Calculated properties

According to GGA-PBEsol, the band of the C-H stretch of CH3 bonded to Mo and Si (the lower in wavenumber of 2 such; 2 modes per cell) at the reacting site before the step Cl* + SiMe3* → SiMe3Cl (earlier: SiMe3Cl dissociates at its bond to Cl) on bare Mo(110) (1.1 nm² cell) has an average length of the stretching bonds of 1.150 Å.
At the rev-vdW-DF2 level, the band of the Ga-O stretch of OH bonded to Ga (one mode per cell) at the reacting site after the step O-H* + O-ZnEt* → (O)2Zn* + C2H6 (earlier: ZnEt2 binds at O-H and loses Et as C2H6) on amorphous InGaZnO4 with 6.9 OH per nm² (1.2 nm² cell) (remark: one small patch, and a learned potential made the glass; the product may have lower forms) shows an average length of the stretching bonds of 1.836 Å.